DFT results

- rhombohedral NbHfCN (No. 160), neutral Hf vacancy, 28-atom host supercell, chemical potentials taken from the elemental phases: DFT-r2SCAN defect formation energy 3.83 eV
- tetragonal LiBeP (lithium beryllium phosphide) (No. 129), neutral Be self-interstitial, 48-atom host supercell, chemical potentials taken from the elemental phases: vdW-DF (remark: doubtful: it includes the strain energy of another functional's geometry) defect formation energy 4.39 eV
- rhombohedral BiAs (bismuth arsenide) (No. 160), neutral B interstitial defect, 32-atom host supercell, As-rich regime: PET-MAD-S 1.6 (machine-learned potential) defect formation energy 2.69 eV
- YAP (AlYO3), neutral Al vacancy, 40-atom host supercell, chemical potentials taken from the elemental phases: DFT-r2SCAN defect formation energy 13.19 eV
- SnSi13 (Cm), neutral Sn-on-Si antisite (site 4 of 13), 42-atom cell, Sn-rich: DFT (LDA) (remark: doubtful: it includes the strain energy of another functional's geometry) defect formation energy 0.33 eV
- tetragonal ordered Sc0.5Al0.5N (No. 123), neutral Al vacancy, 32-atom host supercell, chemical potentials taken from the elemental phases: PET-OMat-S (machine-learned potential) defect formation energy 5.84 eV
- Zn3SSeTe (P3m1), neutral S vacancy, under +0.75% of biaxial strain in the (0001) plane (on the ordered crystal's own axes), 24-atom cell, from the pure elements: LAK (remark: doubtful: it includes the strain energy of another functional's geometry) defect formation energy 3.76 eV
- GaAs (gallium arsenide), neutral Ga vacancy, 32-atom host supercell, As-rich regime: DFT-PBE defect formation energy 2.60 eV
- WTi3Si3Ge (Pm), neutral Ge-on-W antisite, 32-atom cell, from the pure elements: DFT-r2SCAN defect formation energy 1.20 eV
- Ba5Ge3 (P4/ncc), neutral Ge vacancy (next to 1 Ge), 32-atom cell, Ba-rich: PET-OMAD-S (machine-learned potential) defect formation energy 0.22 eV
- monoclinic Ta2Nb4C3 (tantalum niobium carbide) (No. 8), neutral Ta vacancy (site 2 of 2), 27-atom host supercell, chemical potentials taken from the elemental phases: optB88-vdW (remark: doubtful: it includes the strain energy of another functional's geometry) defect formation energy 4.51 eV
- tetragonal CdIn2Se4 (cadmium indium selenide) (No. 111), neutral Se vacancy, 28-atom host supercell, chemical potentials taken from the elemental phases: SevenNet-l3i5 (machine-learned potential) defect formation energy 2.02 eV
- orthorhombic CaSrAsI (No. 25), neutral Sr vacancy, 32-atom host supercell, chemical potentials taken from the elemental phases: DFT-r2SCAN defect formation energy 3.30 eV
- TaMoS2Se2 (R3m), neutral Se vacancy (next to 3 Ta), 24-atom cell, from the pure elements: SevenNet-l3i5 (machine-learned potential) (remark: doubtful: it includes the strain energy of another functional's geometry) defect formation energy 1.93 eV
- monoclinic In2GaAl2P5 (indium gallium aluminum phosphide) (No. 8), neutral In antisite on the Al site (site 1 of 2), 30-atom host supercell, chemical potentials taken from the elemental phases: DFT-r2SCAN defect formation energy 0.70 eV
- YCuAs2 (P4/nmm), neutral As interstitial, 32-atom cell, from the pure elements: DFT (LDA) (remark: doubtful: it includes the strain energy of another functional's geometry) defect formation energy 2.18 eV
- beta-ZrSi, neutral Si vacancy, 24-atom host supercell, Si-rich regime: DFT-PBEsol defect formation energy 3.12 eV
- tetragonal scheelite KO4I, neutral K vacancy, 24-atom host supercell, chemical potentials taken from the elemental phases: revPBE+D3(BJ) (remark: doubtful: it includes the strain energy of another functional's geometry) defect formation energy 6.69 eV
- trigonal AlInPSb (No. 156), neutral P vacancy, 36-atom host supercell, chemical potentials taken from the elemental phases: DFT-PBEsol defect formation energy 2.33 eV
- chalcopyrite AgInSe2 (I-42d), neutral In-on-Ag antisite, 32-atom cell, from the pure elements: DFT-PBEsol defect formation energy 0.71 eV
- In2GaAlO6 (R3), neutral In vacancy (site 1 of 2), 40-atom cell, from the pure elements: PBE+D3 (remark: doubtful: it includes the strain energy of another functional's geometry) defect formation energy 7.71 eV
- Co7Al9 (Pm-3m), neutral Co vacancy (site 2 of 3), 32-atom cell, Co-rich: SevenNet-l3i5 (machine-learned potential) defect formation energy 1.05 eV
- Pb2SnI6 (P-3m1), neutral Cu interstitial, 36-atom cell, from the pure elements: PET-OMat-S+D3(BJ) (machine-learned potential) defect formation energy 1.38 eV
- triclinic Rb2WO4 (rubidium tungsten oxide) (No. 2), neutral O vacancy (site 1 of 3), 28-atom host supercell, chemical potentials taken from the elemental phases: DFT-r2SCAN (remark: doubtful: it includes the strain energy of another functional's geometry) defect formation energy 5.05 eV
- rhombohedral Zn3InAlO6 (zinc indium aluminum oxide) (No. 160), neutral O vacancy (site 6 of 6), 33-atom host supercell, chemical potentials taken from the elemental phases: SevenNet-l3i5 (machine-learned potential) defect formation energy 4.30 eV
- Ta2VC3 (P-3m1), neutral V vacancy, 24-atom cell, from the pure elements: DFT-PBE defect formation energy 4.20 eV
- trigonal ordered GaAs0.5Sb0.5 (No. 156), neutral Ga antisite on the As site, 36-atom host supercell, chemical potentials taken from the elemental phases: optB88-vdW (remark: doubtful: it includes the strain energy of another functional's geometry) defect formation energy 1.18 eV
- TiWTaC3 (Imm2), neutral C vacancy (site 3 of 3), 30-atom cell, from the pure elements: DFT-PBE (remark: doubtful: it includes the strain energy of another functional's geometry) defect formation energy 0.04 eV
- monoclinic Ga2AlAs3 (gallium aluminum arsenide) (No. 8), neutral Al antisite on the Ga site, 30-atom host supercell, chemical potentials taken from the elemental phases: PET-OMat-S (machine-learned potential) defect formation energy -0.30 eV
- HfZr2TaS8 (hafnium zirconium tantalum sulfide), neutral S vacancy (site 2 of 4) in a sheet, 24-atom host supercell, chemical potentials taken from the elemental phases: DFT-PBE (remark: doubtful: it includes the strain energy of another functional's geometry) defect formation energy 2.91 eV
- trigonal In4GaAlN6 (indium gallium aluminum nitride) (No. 156), neutral In vacancy (site 3 of 4), 36-atom host supercell, chemical potentials taken from the elemental phases: DFT (LDA) defect formation energy 6.69 eV
- HfSSe, neutral Hf vacancy in a sheet, 36-atom host supercell, chemical potentials taken from the elemental phases: DFT (LDA) defect formation energy 7.78 eV